| Crystal | System | Method | Remark | E_seg vs. substitutional solute in bulk RuAl (E_seg < 0: segregation favored) [eV] |
|---|---|---|---|---|
| Ru-site Ti at the [1-10] symmetric tilt Σ3 (111) grain boundary in CsCl-type RuAl | X_Ru substitutional at the GB, distance to GB plane 2.6 Å, one X atom per 0.62 nm² | r²SCAN | not checked against measurements | -0.39 |